DFT results

Compound  Symmetry  System  Theory  Remark  Result
MgO  Fm-3m  interstitial O, net spin 1 μB at charge -1 and 0 μB at charge -2  r2SCAN  one charge is never the lowest (negative U); this method missed its lab check  transition level ε(-/2-) measured from the VBM 4.10 eV; transition level ε(-/2-) measured down from the CBM 1.59 eV
FE HfO2(111) (Pca2_1) between (111)-oriented vanadium plates with no voltage across them  -  6-cation-layer film, bcc-V strained to the film lattice, abrupt monodomain model, polarization referenced to the cubic fluorite phase  PBEsol with a finer k-mesh on r²SCAN+rVV10 geometries  the same calculation in HSE06 missed its lab check; an electrode reconstructed  electron Schottky barrier height with polarization pointing away from the interface 1.08 eV; electron barrier height for polarization directed toward the interface 1.23 eV; hole injection barrier at the electrode from which the polarization points away 3.28 eV; Schottky barrier for holes Φ_Bp (P toward the contact) 3.13 eV
monoclinic ZrO2  P21/c, no. 14  Zr-site Ru, charge +1, spin 3/2, about C1 symmetry, nucleus: Zr with 7 O at 2.04 to 2.25 Å, 3.2 Å from the atom with the most spin  DD-PBE0 on HSE06 geometries  hardly checked against measurements for such a metal; the isotropic part lacks core polarization  axial hyperfine parameter b of ⁹¹Zr (defined by A∥ = a + 2b) -1.00 MHz
gaseous Fe(chd)(CO)3⁺  -  cation of: tricarbonyl(1,3-cyclohexadiene)iron  ωB97M-V//ωB97X-D3(BJ)  -  multiplicity of the electronic ground state 2
NH3-promoted hydrolytic cleavage of the Si–N bond of Si(OSiH3)2(NH2)-NHSiH3 (a cluster representing silicon oxynitride) in water  -  3 additional explicit waters, etchant concentration 1 mol/L, associative mechanism, alternative to the lowest-energy path located  ωB97M-V/SMD//B3LYP-D4  this method missed its lab check; ωB97M-V's Si-N barriers are far below those from measured etch rates  Gibbs free energy barrier at 25 °C (largest rise from the reactants or any preceding minimum) 52.9 kJ/mol
monoclinic HfO2  P21/c  Sn on Hf's site next to W on Hf's site, charge -1, spin 1/2, about C1 symmetry, nucleus: W with 7 O at 2.03 to 2.18 Å, part of the defect and with the most spin  DD-PBE0 on HSE06 geometries  this charge is never the stable one; may be spin-contaminated  spin-up minus spin-down electron count in the atom's Voronoi cell 1.441 electrons
a-In–Ga–Zn–O with cation ratio In:Ga:Zn = 2:3:1  -  O atom (bonded to 1 In and 2 Ga; 3.26 Å from the defect) at an O vacancy (charge 0; the missing O was bonded to 2 In and 2 Ga; nearest metals Ga at 1.6 Å, In at 1.8 Å, In at 2.5 Å, Ga at 2.8 Å and Zn at 2.9 Å)  r2SCAN  such values missed their lab check; a learned potential made the glass  C_Q (e²qQ/h) of ¹⁷O 5.72 MHz; η (EFG) 0.40
β-Ga2O3  C2/m, no. 12  Ga-site Mg next to Ga-site Fe, charge +1, spin 3/2, on the Ga site with 6 O at a mean 2.00 Å and the Ga site with 6 O at a mean 2.00 Å, about C1 symmetry, nucleus: Mg with 6 O at 1.97 to 2.20 Å, part of the defect, 3.08 Å from the atom with the most spin  PBEsol on HSE06 geometries  the ground state is unsure; the isotropic part lacks core polarization  ²⁵Mg Fermi contact term a_iso -0.63 MHz; anisotropic ²⁵Mg hyperfine coupling constant b (A∥ = a + 2b) -0.26 MHz